DFT results

## amorphous In-Ga-Zn oxide (In:Ga:Zn = 2:1:2), O atom (of a hydroxyl; neighbours In at 2.10 Å (which has 5 O), In at 2.20 Å (6 O); H at 1.008 Å; 1.01 Å from the defect) at interstitial H (charge +1; as a hydroxyl; nearest metals Zn at 2.5 Å, In at 2.6 Å, In at 2.7 Å, Zn at 2.9 Å and In at 3.1 Å)
r2SCAN results
remark: not checked against measurements; a learned potential made the glass; without the cell's charged background, about 0.2 eV higher per unit of positive charge; with the core hole its sign may differ
initial-state O 1s binding-energy shift (relative to its element's mean in the defect-free film): 0.44 eV
initial-state O 1s binding-energy shift (relative to the same atom without the defect): 0.82 eV

## free-standing (100)-oriented anatase TiO2 film (I41/amd, 8 cation layers thick), (2×1) cell, 4 NH3(ads)/72 Å² on each side
r²SCAN on r²SCAN+rVV10 geometries results
remark: not checked against measurements; sensitive to the arrangement of H
magnitude of the difference between its faces' vacuum levels: 0.00 eV

## amorphous In-Ga-Zn oxide (In:Ga:Zn = 3:1:1), In atom (bonded to 6 O at 2.08 to 2.39 Å), defect-free, quenched sample 8
LAK on r²SCAN geometries results
remark: such values missed their lab check, which had only other elements; a learned potential made the glass
quadrupole coupling C_Q of ¹¹⁵In: -224 MHz

## clean (0001) surface of β-Si3N4, Si atom (in H6NSi3; bonded to 2 H and N, and to N of the surface; Si-N 1.72 Å, Si-surface N 1.69 Å) of reacted trisilylamine (split into H6NSi3 (on N and Si) and 3 × H (on Si)), coverage = 0.67/nm2
PBEsol ΔSCF on r²SCAN+rVV10 geometries results
remark: not checked against measurements; the surface is metastable, as it has a lower form; other products may be lower
core-level Si 2p3/2 binding-energy shift (relative to Si bonded to 3 H and N in gaseous SiH3(NSi2H6)): 0.63 eV

## niobium trialuminide (NbAl3) (space group I4/mmm, #139), S in an interstitial position (S_{i}), p(H2S) = p(H2) = 1 bar, assuming no compound formation
r²SCAN+rVV10 on rescaled r²SCAN geometries results
remark: not checked against measurements
log10 of the solubility in S atoms per host atom (100 °C): -55.7
log10 of the solubility in S atoms per host atom (400 °C): -32.2
log10 of the solubility in S atoms per host atom (800 °C): -21.1

## the gas-phase dissociative ionization e⁻ + CoCp(C4H6) → Co(C4H6)⁺ + Cp + 2 e⁻, ligand: butadiene
B2GP-PLYP-D3(BJ)//ωB97X-D3(BJ) results
remark: not checked against measurements
thermochemical threshold energy at 0 K: 11.22 eV

## HfO2(-111) (monoclinic, clean surface), I atom (bonded to Hf, and to Hf of the surface; I-Hf 2.93 Å, I-surface Hf 3.18 Å) of intact adsorbed HfI4, coverage = 0.76/nm2
r²SCAN+rVV10 results
height above the adsorbate-free surface's top heavy atom: 2.1 Å

## amorphous InGaZnO4, O atom (bonded to 2 In and 1 Ga; 3.34 Å from the defect) at an O vacancy with one H 3.4 Å away (charge -1; as H on metal; the missing O was bonded to 3 In and 1 Ga; the metals nearest to the vacant site are Ga at 1.5 Å, Zn at 1.9 Å, Ga at 2.2 Å, Zn at 3.2 Å and Ga at 3.3 Å)
LAK on r²SCAN geometries results
remark: such values missed their lab check; a learned potential made the glass; metals trap two of the electrons, and in HSE06 such forms are almost never as stable as charge +1
quadrupole coupling C_Q of ¹⁷O: 4.95 MHz